First-principles data

[r2SCAN+U] ReFeCoO6 (#102): largest atomic moment = 3.94 μB, magnetisation = 0.00 T, lead of parallel spins over the best other order = -34.9 meV per magnetic atom
[r2SCAN meta-GGA] Fe2CaSrO6 (#8) (remark: the magnetic order is undecided): largest atomic moment = 3.34 μB, magnetisation = 0.00 T, size of the spin polarisation at Fermi level = 0.0 %, lead of parallel spins over the best other order = -1 meV per magnetic atom
[r2SCAN meta-GGA] Mn2NaRbN2 (#129): largest atomic moment = 2.75 μB, magnetisation = 0.00 T, size of the spin polarisation at Fermi level = 0.0 %, lead of parallel spins over the best other order = -188 meV per magnetic atom
[r2SCAN+rVV10] VMnMgTe3 (#187): largest atomic moment = 4.43 μB, magnetisation = 0.00 T, lead of parallel spins over the best other order = -93 meV per magnetic atom